First-principles data

Formula & Space group & Method & Remark & Result \\
\hline
Sr3FeNb2O9 & P-3m1 & DFT-PBEsol & - & polycrystalline transverse sound velocity 3.702 km/s; Debye temperature derived from elastic moduli 527.9 K \\
Ca$_{2}$MgSe$_{3}$ & Cc, No. 9 & rMS-RPBEl & doubtful: it includes the strain energy of another functional's geometry & formation energy per atom -1.58 eV per atom \\
AsTeS & C2/m, No. 12 & DFT-PBEsol & - & atomic volume 27.6 Å^3/atom \\
LaEuPo2 & P4/mmm & DFT-HSE06 & - & total magnetic moment per atom 1.76 μ_B/atom \\